DFT results

Crystal  Symmetry  Method  Calculated band gap [eV]
RbBrF2  R-3m  LDA  2.73